Computed values

RPBE//r2SCAN+rVV10 predicts that the etch step (*Si)3SiF + FNO(g) → (*Si)2SiF2 + *Si(NO) (FNO breaking the Si-Si back bond) on Si(111) covered by 1 ML F (one per top Si atom) (1.15 nm² surface cell) (remark: r2SCAN+rVV10 missed its lab check on barriers; a lower path may exist; a structure isn't fully relaxed; its electronic state is in doubt; the path was followed in a higher electronic state) has an activation barrier (from an intermediate) of 1.11 eV.
HSE06-D3(BJ)//r2SCAN+rVV10 with a CCSD(T) cluster correction predicts that the etch step (*O)3TiF + HCl(g) → (*O)2TiClF···*OH (HCl adding across the Ti-O back bond; Ti in place of the reacting Si atom) on SiO2(101) surface in the α-cristobalite phase with a silanol number of 4.9 OH/nm² (single silanols) (1.63 nm² surface cell) (remark: r2SCAN+rVV10 missed its lab check on barriers) has an activation barrier (from the adsorbed state) of 0.74 eV, a transition-state energy (relative to the separated reactants) of 0.26 eV and a reverse barrier of 0.55 eV.